First-principles data

B2 AlCo; r2SCAN meta-GGA; G_Hill: 139.2 GPa; isotropic Young's modulus in the Voigt–Reuss–Hill (VRH) scheme: 338.7 GPa; elastic constant C11: 344.6 GPa; elastic constant C12: 125.8 GPa; elastic constant C44: 163.7 GPa; Poisson's ratio (Voigt–Reuss–Hill average): 0.216 [expt.: Young's modulus = 294 GPa (B2)]
BiSbSeTe2 (space group #160); PBE+D3; G_Hill: 24.89 GPa; isotropic Young's modulus in the Voigt–Reuss–Hill (VRH) scheme: 62.49 GPa; elastic constant C11: 85.69 GPa; elastic constant C12: 24.54 GPa; elastic constant C13: 29.87 GPa
InAl5N6 (space group #8); PET-MAD-S 1.6 (machine-learned potential); G_Hill: 112.0 GPa; isotropic Young's modulus in the Voigt–Reuss–Hill (VRH) scheme: 280.2 GPa
Hf4ZrTi3S16 (space group #164); PBE+D3(BJ); G_Hill: 30.36 GPa; isotropic Young's modulus in the Voigt–Reuss–Hill (VRH) scheme: 73.18 GPa; elastic constant C11: 147.5 GPa; elastic constant C12: 27.28 GPa; elastic constant C13: 8.73 GPa; elastic constant C33: 47.51 GPa
InGaAsN (space group #24); PET-OMAD-S (machine-learned potential); G_Hill: 45.08 GPa; isotropic Young's modulus in the Voigt–Reuss–Hill (VRH) scheme: 116.5 GPa; highest zone-center phonon frequency of the computed cell: 529.0 cm-1; ΔH_mix relative to InGaAs2 (P-4m2) and InGaN2 (P-4m2): 119.3 meV per atom
Co4HfZrSi4 (space group #12); PET-OMat-S (machine-learned potential); G_Hill: 98.95 GPa; isotropic Young's modulus in the Voigt–Reuss–Hill (VRH) scheme: 250.8 GPa; Poisson's ratio (Voigt–Reuss–Hill average): 0.268; vL (polycrystal): 6.395 km s⁻¹; transverse sound velocity vt of the polycrystalline aggregate: 3.603 km s⁻¹; θD from the mean sound velocity: 501.7 K
Cd5S3SeTe (space group #160); Stillinger-Weber (force field); G_Hill: 32.37 GPa; isotropic Young's modulus in the Voigt–Reuss–Hill (VRH) scheme: 81.27 GPa; elastic constant C11: 99.91 GPa; elastic constant C12: 33.69 GPa; elastic constant C13: 31.11 GPa; elastic constant C33: 106.3 GPa
In2AlGaSb4 (space group #121); PBE+D3(BJ); G_Hill: 22.58 GPa; isotropic Young's modulus in the Voigt–Reuss–Hill (VRH) scheme: 57.50 GPa; highest zone-center phonon frequency of the computed cell: 291.1 cm-1; ΔH_mix relative to InAlSb2 (P-4m2) and InGaSb2 (P-4m2): 1.871 meV per atom; Poisson's ratio (Voigt–Reuss–Hill average): 0.274; HV (empirical estimate): 3.409 GPa
zinc-blende GaAs (space group F-43m); DFT (PBE); G_Hill: 40.30 GPa; isotropic Young's modulus in the Voigt–Reuss–Hill (VRH) scheme: 99.10 GPa; elastic constant C11: 99.14 GPa; elastic constant C12: 42.06 GPa; elastic constant C44: 50.78 GPa; Poisson's ratio (Voigt–Reuss–Hill average): 0.230 [expt.: shear modulus = 47 GPa (polycrystal, 298 K), Young's modulus = 123 GPa, C11 = 118.77 GPa (β-ZnS type, single crystal, 298 K), C12 = 53.2 GPa, C44 = 59.5 GPa (zinc blende, single crystal, 300 K), Poisson's ratio = 0.23]
Nb6SnPb (space group #200); MACE-MPA-0 (machine-learned potential); G_Hill: 64.68 GPa; isotropic Young's modulus in the Voigt–Reuss–Hill (VRH) scheme: 167.3 GPa; highest zone-center phonon frequency of the computed cell: 142.9 cm-1; ΔH_mix relative to Nb3Sn (Pm-3n) and Nb3Pb (Pm-3n): -3.740 meV per atom; Poisson's ratio (Voigt–Reuss–Hill average): 0.294; vL (polycrystal): 4.810 km s⁻¹
K3NaH4 (space group #221); DFT (PBEsol); G_Hill: 12.38 GPa; isotropic Young's modulus in the Voigt–Reuss–Hill (VRH) scheme: 29.70 GPa; Poisson's ratio (Voigt–Reuss–Hill average): 0.200; vL (polycrystal): 4.714 km s⁻¹; transverse sound velocity vt of the polycrystalline aggregate: 2.888 km s⁻¹; θD from the mean sound velocity: 348.6 K
ScInAlGaO6 (space group #146); DFT (PBEsol); G_Hill: 85.53 GPa; isotropic Young's modulus in the Voigt–Reuss–Hill (VRH) scheme: 224.6 GPa; elastic constant C11: 341.5 GPa; elastic constant C12: 164.7 GPa; elastic constant C13: 123.1 GPa; elastic constant C33: 303.9 GPa
PdNiGe2 (space group #31); SevenNet-l3i5 (machine-learned potential); G_Hill: 30.38 GPa; isotropic Young's modulus in the Voigt–Reuss–Hill (VRH) scheme: 84.63 GPa
Mg2Cd4ZnHgTe8 (space group #44); PET-OMat-S (machine-learned potential); G_Hill: 13.14 GPa; isotropic Young's modulus in the Voigt–Reuss–Hill (VRH) scheme: 35.05 GPa; highest zone-center phonon frequency of the computed cell: 253.8 cm-1; ΔH_mix relative to MgCd2ZnTe4 (Amm2) and MgCd2HgTe4 (Amm2): 0.337 meV per atom
SnPbPCl (space group #10); DFT (PBEsol) (remark: doubtful); G_Hill: 22.50 GPa; isotropic Young's modulus in the Voigt–Reuss–Hill (VRH) scheme: 58.34 GPa; Poisson's ratio (Voigt–Reuss–Hill average): 0.296; vL (polycrystal): 3.523 km s⁻¹; transverse sound velocity vt of the polycrystalline aggregate: 1.896 km s⁻¹; θD from the mean sound velocity: 212.7 K
Ni2GeSi (space group #31); PET-OMat-S (machine-learned potential); G_Hill: 57.05 GPa; isotropic Young's modulus in the Voigt–Reuss–Hill (VRH) scheme: 151.7 GPa; Poisson's ratio (Voigt–Reuss–Hill average): 0.330; vL (polycrystal): 5.648 km s⁻¹; transverse sound velocity vt of the polycrystalline aggregate: 2.847 km s⁻¹; θD from the mean sound velocity: 405.6 K
Ta2TiVC4 (space group C2/m); PET-OMAD-S (machine-learned potential); G_Hill: 166.1 GPa; isotropic Young's modulus in the Voigt–Reuss–Hill (VRH) scheme: 416.6 GPa; Poisson's ratio (Voigt–Reuss–Hill average): 0.254; vL (polycrystal): 6.959 km s⁻¹; transverse sound velocity vt of the polycrystalline aggregate: 3.995 km s⁻¹; θD from the mean sound velocity: 610.2 K
MgCdSnGeO6 (space group #146); MACE-MPA-0 (machine-learned potential); G_Hill: 82.99 GPa; isotropic Young's modulus in the Voigt–Reuss–Hill (VRH) scheme: 213.9 GPa; elastic constant C11: 303.7 GPa; elastic constant C12: 125.9 GPa; elastic constant C13: 104.1 GPa; elastic constant C33: 252.6 GPa
TiTa2NbC4 (space group #65); PET-MAD-S 1.6 (machine-learned potential); G_Hill: 161.5 GPa; isotropic Young's modulus in the Voigt–Reuss–Hill (VRH) scheme: 398.5 GPa; Poisson's ratio (Voigt–Reuss–Hill average): 0.234
Pb8SSe3Te4 (space group C2/m); GFN1-xTB (tight binding); G_Hill: 49.20 GPa; isotropic Young's modulus in the Voigt–Reuss–Hill (VRH) scheme: 126.6 GPa; Poisson's ratio (Voigt–Reuss–Hill average): 0.286
tetragonal TlInTe2; r2SCAN meta-GGA; G_Hill: 13.06 GPa; isotropic Young's modulus in the Voigt–Reuss–Hill (VRH) scheme: 32.93 GPa; elastic constant C11: 34.40 GPa; elastic constant C12: 15.70 GPa; elastic constant C13: 12.91 GPa; elastic constant C33: 59.23 GPa
Sb8SeS11 (space group Pm); MACE-MPA-0+D3(BJ) (machine-learned potential); G_Hill: 14.91 GPa; isotropic Young's modulus in the Voigt–Reuss–Hill (VRH) scheme: 38.28 GPa; highest zone-center phonon frequency of the computed cell: 309.6 cm-1; ΔH_mix relative to Sb2Se3 (Pnma) and Sb2S3 (Pnma): 1.878 meV per atom; Poisson's ratio (Voigt–Reuss–Hill average): 0.284
InGa2AsP2 (space group Cc); GFN1-xTB (tight binding); G_Hill: 32.38 GPa; isotropic Young's modulus in the Voigt–Reuss–Hill (VRH) scheme: 83.86 GPa; highest zone-center phonon frequency of the computed cell: 347.2 cm-1; ΔH_mix relative to Ga3AsP2 (Cc) and In3AsP2 (Cc): -141.3 meV per atom; Poisson's ratio (Voigt–Reuss–Hill average): 0.295; HV (empirical estimate): 4.890 GPa
Al3InN4 (space group #65); SevenNet-l3i5 (machine-learned potential); G_Hill: 103.2 GPa; isotropic Young's modulus in the Voigt–Reuss–Hill (VRH) scheme: 270.6 GPa